## ZrTiSn (P31m), neutral Ti-on-Zr antisite, 27 atoms per supercell
DFT-HSE06 results
density of states within about 0.4 eV of the Fermi level: 0.525 states/eV per atom

## InGa3AlP5 (P1), neutral In vacancy, 40-atom cell, from the pure elements
MACE-MPA-0+D3(BJ) (machine-learned potential) results
defect formation energy: 2.2 eV

## Y<sub>2</sub>Rh<sub>3</sub>Sn<sub>5</sub> (Cmc2<sub>1</sub>), Cd-on-Sn substitution (site 2 of 5), dopant: Cd, 5%
DFT (LDA) results
density of states within about 0.4 eV of the Fermi level: 0.465 states/eV per atom

## CuGeO<sub>3</sub>, Cr-on-Cu substitution in a sheet, 1 out of 6
DFT-HSE06 results
remark: doubtful
computed widest gap near the Fermi level: 1.483 eV

## Y<sub>2</sub>AgZn<sub>4</sub>Al<sub>3</sub> (C222)
DFT-r2SCAN results
remark: doubtful
density of states within about 0.4 eV of the Fermi level: 0.355 states/eV per atom

## ZrCoSi (P4/nmm), (100)-oriented surface, film thickness 9.3 Å
v2-sregTM results
density of states within about 0.2 eV of the Fermi level: 0.716 states/eV per atom

## ScIrGa (Pnma), Ge-on-Ga substitution, 1 out of 8
DFT-r2SCAN results
substitution energy: -0.1 eV

## K<sub>3</sub>YCl<sub>6</sub> (R-3)
DFT-HSE06 results
computed widest gap near the Fermi level: 6.684 eV
computed gap between filled and empty levels: 6.684 eV

## ZrTi<sub>2</sub>TaGe<sub>2</sub> (P4mm)
r²SCAN+rVV10 results
density of states within about 0.4 eV of the Fermi level: 0.656 states/eV per atom

## Ti<sub>3</sub>Ru (P4/mmm)
PET-OMAD-S (machine-learned potential) results
energy of formation: -0.4 eV/atom

## Cd4GeSiO8 (P2/m), neutral O vacancy (next to 1 Si), 28-atom cell
r²SCAN+D3(BJ) results
computed widest gap near the Fermi level: 0.569 eV
computed gap between filled and empty levels: 0.190 eV

## Mg<sub>2</sub>HfO<sub>4</sub> (C2/m), (010)-oriented surface, film thickness 8.2 Å
MACE-MPA-0 (machine-learned potential) results
surface energy: 1.3 J/m2

## HfPt3Pd4 (Immm), (010) surface, 6.0 Å film
DFT-HSE06 results
computed band gap: 0.0 eV

## Al<sub>2</sub>Si<sub>2</sub>O<sub>7</sub> (P2<sub>1</sub>/c)
MS0 results
remark: doubtful: it includes the strain energy of another functional's geometry
energy of formation: -3.1 eV/atom
lab value: Al2Si2O7 (metakaolinite): formation enthalpy = -792.7 kcal/mol (298 K)

## Ta<sub>2</sub>WN<sub>3</sub> (P3), neutral Ta monovacancy (6-fold site), 36 atoms per supercell
r²SCAN+SOC results
density of states within about 0.4 eV of the Fermi level: 0.199 states/eV per atom

## SrZn<sub>2</sub>Sn<sub>2</sub> (P2<sub>1</sub>/m), (100)-oriented surface, film thickness 9.4 Å
DFT-PBEsol results
remark: doubtful
density of states within about 0.2 eV of the Fermi level: 0.260 states/eV per atom

## KCrSeTe (R3m)
DFT-PBEsol results
lowest optical phonon at the zone centre (negative if imaginary): 95.21 cm⁻¹

## LiBa<sub>2</sub>Sr<sub>2</sub>B<sub>3</sub>N<sub>6</sub> (Fmmm)
TPSS results
remark: doubtful: it includes the strain energy of another functional's geometry
energy of mixing from LiSr4B3N6 and LiBa4B3N6 in the Im-3m structure: -1.546 meV/atom

## NbGe (P2<sub>1</sub>3)
DFT-HSE06 results
computed band gap: 0.0 eV

## YAuSi, (001)-cut slab, about 12 Å thick, orientation given in the ordered crystal's axes, with neodymium in place of the outermost yttrium
DFT-PBEsol results
net moment: 0.4 μB/atom

## CaPdGa<sub>2</sub>Ge (I4mm), (100)-oriented surface, film thickness 4.1 Å
PBEsol+SOC results
remark: doubtful
density of states within about 0.2 eV of the Fermi level: 0.486 states/eV per atom

## Hf<sub>4</sub>SiP (P4/mcc), (101)-oriented surface, film thickness 8.1 Å
DFT-r2SCAN results
mean distance to the nearest neighbour: 2.654 Å
distance between the film's outermost nuclei: 6.597 Å
shortest distance between two atoms: 2.566 Å

## Sr4Cu3Ga (Pmm2), neutral Sr vacancy (next to 6 Cu, 1 Ga and 6 Sr), 32-atom cell, from the pure elements
vdW-DF3-opt1 results
remark: doubtful: it includes the strain energy of another functional's geometry
defect formation energy: 1.9 eV

## ordered Ba<sub>0.5</sub>Sr<sub>0.5</sub>Au<sub>3</sub>Ga<sub>2</sub> (P6/mmm)
DFT-HSE06 results
remark: doubtful
density of states within about 0.4 eV of the Fermi level: 0.386 states/eV per atom

## BaCuAs (P213), (001) surface, 6.6 Å film
AM05 results
electron affinity: 1.6 eV

## BaSiF<sub>6</sub> (Fm-3m), (110)-oriented surface, film thickness 12.1 Å
DFT-PBEsol results
electron affinity: 2.2 eV

## corundum-type V<sub>2</sub>O<sub>3</sub> (R-3c), Mg-on-vanadium substitution, dopant: Mg, 6.25%
AM05 results
density of states within about 0.4 eV of the Fermi level: 0.789 states/eV per atom
spin polarisation near the Fermi level: 47.07 %
net spin moment of the cell: 20.75 μB
largest spin moment on one atom: 1.481 μB

## YNiIn<sub>2</sub> (Cmcm), (001)-oriented surface, film thickness 10.9 Å
DFT-PBEsol results
surface energy: 1.5 J/m2

## Ti<sub>5</sub>Rh<sub>3</sub> (P4/mmm), Ta-on-Ti substitution (site 1 of 3), 1 out of 20
DFT-HSE06 results
density of states within about 0.4 eV of the Fermi level: 0.508 states/eV per atom

## PtIn<sub>2</sub> (Fm-3m), Na-on-In substitution, 1 out of 16
DFT-r2SCAN results
lattice constant a: 6.412 Å
mean distance from the doped site to its 4 nearest neighbours: 2.865 Å
change in volume per atom: 0.404 %

## Ca<sub>3</sub>LaRh<sub>4</sub>Sn<sub>8</sub> (Cm)
DFT-HSE06 results
density of states within about 0.4 eV of the Fermi level: 0.307 states/eV per atom
energy of mixing from CaRhSn2 and LaRhSn2 in the Cmcm structure: -1.146 meV/atom

## SrAuP (P63/mmc), Pb substituting for Au, 1 in 8
DFT-PBEsol results
computed gap between filled and empty levels: 0.000 eV